{"formula": "Lu2SbPO8", "sg": "P-42m", "xc": "HSE06", "remark": "doubtful: it includes the strain energy of another functional's geometry", "energy of mixing from LuPO4 and LuSbO4 in the P4/nbm structure [meV/atom]": 40.97}